Computed values

[MACE-MPA-0 (machine-learned potential)] monoclinic hafnium titanium zirconium oxide (HfTiZr2O2) [Pm]: modulus of rigidity (Hill average) = 75.63 GPa, modulus of elasticity (Hill average) = 199.6 GPa, ΔE_mix vs. P3m1 HfZrO and P3m1 TiZrO = -2.921 meV atom⁻¹, Poisson's ratio (Voigt–Reuss–Hill average) = 0.319, polycrystalline longitudinal sound velocity = 5.922 km/s, polycrystalline shear wave velocity = 3.051 km/s
[PET-OMat-S (machine-learned potential)] Fe6GaSi [P4/mmm]: modulus of rigidity (Hill average) = 64.82 GPa, modulus of elasticity (Hill average) = 170.3 GPa, elastic tensor component C11 = 291.0 GPa, elastic tensor component C12 = 28.58 GPa, elastic tensor component C13 = 139.1 GPa, elastic tensor component C33 = 176.1 GPa
[PET-OMat-S (machine-learned potential)] hexagonal Zr-Pt-Pd-Al compound Zr3PtPd2Al3 [P-62m] (remark: doubtful: it relaxed to a cell whose proportions differ from the given one's by over 8%): modulus of rigidity (Hill average) = 33.77 GPa, modulus of elasticity (Hill average) = 93.68 GPa, elastic tensor component C11 = 191.6 GPa, elastic tensor component C12 = 86.39 GPa, elastic tensor component C13 = 135.9 GPa, elastic tensor component C33 = 146.1 GPa
[SevenNet-0 (machine-learned potential)] Nb2CoIrPb2 [P-4m2]: modulus of rigidity (Hill average) = 19.50 GPa, modulus of elasticity (Hill average) = 55.94 GPa, ΔE_mix vs. F-43m NbIrPb and F-43m NbCoPb = 16.67 meV atom⁻¹, Poisson's ratio (Voigt–Reuss–Hill average) = 0.434, polycrystalline longitudinal sound velocity = 3.772 km/s, polycrystalline shear wave velocity = 1.286 km/s